First-principles data

Compound, Symmetry, Theory, Result
Li2CaSrP2, "P-3m1, trigonal", MS2, calculated band gap 1.57 eV
Al3PAs2, P3m1, DFT (PBEsol), compression modulus 77 GPa
Mn2As5P3, P1, SevenNet-l3i5 (machine-learned potential), Hill shear modulus 36.15 GPa; Hill-averaged Young's modulus 97.15 GPa; highest zone-center phonon frequency of the computed cell 393.7 cm^-1; Poisson's ratio (Voigt–Reuss–Hill average) 0.344; polycrystalline longitudinal sound velocity 5.232 km s⁻¹; vt (polycrystal) 2.554 km s⁻¹
GaZnMgAgS4, "I-4, tetragonal", DFT (r2SCAN), "directionally averaged hole effective mass (harmonic mean) 0.737 m_e; highest zone-center phonon frequency of the computed cell 356.4 cm^-1; E_mix (ref. AgZn2GaS4 and AgMg2GaS4, both I-42m) 0.126 meV per atom"
TaFeCSe2, "P3m1, trigonal", BEEF-vdW, elastic stiffness constant C33 17.84 GPa; elastic stiffness constant C44 4.61 GPa; Poisson's ratio (Voigt–Reuss–Hill average) 0.217
Ba2SeTe, R-3m, DFT (r2SCAN), length of lattice vector a 4.840 Å; c-axis lattice parameter 23.80 Å; D_calc 4.966 g/cm^3; average distance from each atom to its closest neighbor 3.394 Å; average distance between Ba and its 6 nearest neighbours 3.428 Å
SnTlYI6, "P312, trigonal", DFT (r2SCAN), ΔHf -1.23 eV per atom
PtKRbC2, "P3m1, trigonal", hybrid DFT (HSE06), calculated band gap 1.77 eV